HSE06 + spin-orbit coupling run on BaZr(AsO4)2 (No. 12), electrons finished: thermoelectric power at 600 K and a carrier density of 1e+18 cm⁻³ = -628 uV/K, thermoelectric power at 600 K and a carrier density of 1e+19 cm⁻³ = -430 uV/K, thermoelectric power at 600 K and a carrier density of 1e+20 cm⁻³ = -232 uV/K, thermoelectric power at 600 K and a carrier density of 1e+21 cm⁻³ = -58 uV/K
r2SCAN + spin-orbit coupling run on zinc metatitanate (No. 167), holes finished: thermoelectric power at 600 K and a carrier density of 1e+18 cm⁻³ = 794 uV/K, thermoelectric power at 600 K and a carrier density of 1e+19 cm⁻³ = 596 uV/K, thermoelectric power at 600 K and a carrier density of 1e+20 cm⁻³ = 400 uV/K, thermoelectric power at 600 K and a carrier density of 1e+21 cm⁻³ = 217 uV/K